DFT results

crystal, symmetry, case, method, remark, result, experiment
monoclinic HfSnS₂Se₂, P2/m, "two-dimensional structure, 2 layers", PBE+D3(BJ), -, WF 5.92 eV, -
monoclinic CaSnGeO₅, C2/c, -, SevenNet-0 (machine-learned potential), -, enthalpy of formation -2.13 eV per atom, -
tetragonal Al₂AsPO₈, I4̄, -, PBEsol, doubtful: it includes the strain energy of another functional's geometry, enthalpy of formation -2.37 eV per atom, -
rhombohedral PbMgSe₂(112̄0) surface, R3̄m, 8.1 Å film, r2SCAN, -, surface energy 0.37 J m⁻², -
tetragonal CuGaS₂, P4/mmm, -, PBEsol, -, mean density of states in a window of roughly ±0.4 eV centred on EF 0.363 states/eV per atom, -
wurtzite ZnS(101̄0) surface, P6₃mc, 6.6 Å film, HSE06@PBE, -, valence band maximum below the vacuum level 6.78 eV, ZnS (phase not stated): ionisation energy = 7.5 eV (photothreshold)
rhombohedral ScGaIn₂O₆, R3, -, PBE, -, cell volume per atom 12.7 Å3/atom, -
trigonal InAlSbAs, P3m1, -, SevenNet-0 (machine-learned potential), -, Hill shear modulus 17.14 GPa; Hill Young's modulus EH 45.97 GPa; single-crystal elastic constant C11 68.08 GPa; single-crystal elastic constant C12 36.93 GPa; single-crystal elastic constant C13 35.05 GPa; single-crystal elastic constant C33 85.66 GPa, -
tetragonal RuCuAl₄(100) surface, I422, 6.0 Å film, PBE, -, surface energy 1.61 J m⁻², -
R8 Ge(112̄0) surface, -, "17.3 Å film, hydrogen-capped", PBEsol, -, WF 4.14 eV, -
cubic FeCuIr₄Se₈, F4̄3m, "neutral selenium monovacancy (next to 1 Cu and 3 Ir), 28-atom cell", PBE, not the ground state, mean density of states in a window of roughly ±0.4 eV centred on EF 0.509 states/eV per atom; spin polarization ratio near the Fermi energy -19.37 %; cell spin magnetic moment 6.798 μB; largest single-site spin moment (m_max) 2.921 μB, -
Cs3P2Cl9, P-3m1, "neutral P vacancy, 28-atom cell", vdW-DF-C09, doubtful, cell spin magnetic moment 0.993 μB, -
HfZrTi4N6, P-1, "neutral Ti vacancy (site 1 of 2), 24-atom cell, from the pure elements", MACE-MPA-0 (machine-learned potential), -, ΔEf 3.41 eV, -
ScTaMnCo, P4mm, "(110) surface, 10.8 Å film", r2SCAN, doubtful, surface energy 2.49 J m⁻², -
orthorhombic TaW₂Mo, Cmm2, -, LDA, -, calculated band gap 0.00 eV, -
trigonal Cd₅HgS₆, P3m1, "neutral cadmium monovacancy (site 4 of 5), 36-atom cell", PBE+D3(BJ), -, calculated maximum gap around the Fermi energy 0.793 eV; calculated energy separation between the highest filled and lowest empty states 0.000 eV, -